ωB97X-D3(BJ) gives the transition state of the gas-phase protolysis Pt(CH3)3Cp + HCOOH → Pt(HCOO)(CH3)2Cp + CH4 (singlet path) a r(H–C) for the bond being formed of 1.43 Å and a H–C Mayer bond order (forming bond) of 0.43.